Calculated properties

When KMnCl3 in Pm-3m (-1% biaxial strain in the (111) plane) is calculated with G0W0+BSE, the binding energy of the lowest direct exciton is 1.172 eV, the energy of the lowest bright exciton is 5.624 eV and the refractive index at 589 nm with excitons is 1.715. We ran HSE06+BSE on tetragonal LiCuSO4 in I-4, no. 82 and found that its binding energy of the lowest direct exciton is 1.483 eV and its refractive index at 589 nm with excitons is 1.690. When tetragonal SrTa2O6 (strontium metatantalate) in P4/mmm, no. 123 is calculated with HSE06+BSE, the binding energy of the lowest direct exciton is 0.434 eV, the energy of the lowest bright exciton is 3.740 eV and the refractive index at 589 nm with excitons is 2.284. Experimentally, unstrained KAlSiO4 (kaliophilite) has a refractive index of 1.532 (at 589 nm). When tetragonal KAlSiO4 in I-4, no. 82 (-1.5% biaxial strain in the (001) plane) is calculated with HSE06+BSE, the binding energy of the lowest direct exciton is 1.109 eV, the reflectance at 589 nm is 5.374 % and the refractive index at 589 nm is 1.603. When triclinic C7H7IO4 in P-1, no. 2 is calculated with HSE06+BSE, the binding energy of the lowest direct exciton is 1.225 eV and the energy of the lowest bright exciton is 2.248 eV. We ran G0W0+BSE on tetragonal MgAg2F8 in I422, no. 97 and found that its binding energy of the lowest direct exciton is 3.217 eV. We ran HSE06+BSE on triclinic C14H14N4O6 in P-1, no. 2 and found that its binding energy of the lowest direct exciton is 1.643 eV. We ran HSE06+BSE on SiS2 in I4/mcm (on the lattice of SiSe2) and found that its binding energy of the lowest direct exciton is 1.584 eV and its refractive index at 589 nm with excitons is 2.030. Experiment gives unstrained MgGeO3 (phase not stated) a refractive index of 1.741 (at 589 nm, least principal value). When monoclinic MgGeO3 (magnesium metagermanate) in P2_1/m, no. 11 (-3% uniaxial strain along [010]) is calculated with HSE06+BSE, the binding energy of the lowest direct exciton is 0.733 eV, the energy of the lowest bright exciton is 4.793 eV and the refractive index at 589 nm with excitons is 1.795. We ran HSE06+BSE on triclinic PbH3F2NOS in P-1, no. 2 (at 0.5 GPa) and found that its binding energy of the lowest direct exciton is 1.625 eV, its energy of the lowest bright exciton is 4.101 eV and its refractive index at 589 nm with excitons is 1.826. We ran HSE06+BSE on orthorhombic KO (potassium peroxide) in Cmce, no. 64 and found that its binding energy of the lowest direct exciton is 2.573 eV and its energy of the lowest bright exciton is 3.161 eV. When tetragonal XeF4 (xenon tetrafluoride) in I4/m, no. 87 (+4.5% shear strain between [001] and [110]) is calculated with HSE06+BSE, the binding energy of the lowest direct exciton is 3.499 eV and the energy of the lowest bright exciton is 3.576 eV. When monoclinic C6H3F3 in C2/c, no. 15 is calculated with HSE06+BSE, the binding energy of the lowest direct exciton is 2.794 eV, the energy of the lowest bright exciton is 3.707 eV and the refractive index at 589 nm with excitons is 1.722. We ran G0W0+BSE on B2ClBr5 in Pm and found that its binding energy of the lowest direct exciton is 2.904 eV, its energy of the lowest bright exciton is 5.556 eV and its refractive index at 589 nm with excitons is 1.682. In experiments on Y2Si2O7 (phase not stated), the refractive index is 1.738 (at 589 nm, middle principal value). We ran HSE06+BSE on cubic Y2Si2O7 (yttrium disilicate) in Fd-3m, no. 227 and found that its binding energy of the lowest direct exciton is 0.810 eV and its refractive index at 589 nm with excitons is 1.991. We ran HSE06+BSE on monoclinic XeC2O4F2 in C2/m, no. 12 (-4.5% biaxial strain in the (100) plane, other dimensions held) and found that its binding energy of the lowest direct exciton is 3.638 eV.